When the band of the O-H stretch of OH bonded to Al and Si (mixed with the O-H stretch of weakly hydrogen-bonded OH bonded to Si; one mode per cell) at the reacting site after the step O-SiMe3* + Al2Me6 → O-Al2Me5* + SiMe4 (earlier: SiMe3(NMe2) binds at O-H and loses NMe2 as HNMe2) on hydroxylated (101) face of α-cristobalite SiO₂ with 4.9 OH nm⁻² present as single silanols (simulation cell of 1.6 nm²) is calculated with rev-vdW-DF2 (remark: not checked against measurements; the product may have lower forms), the integrated IR absorption intensity per cell, polarised along the surface normal is 5.9 km/mol.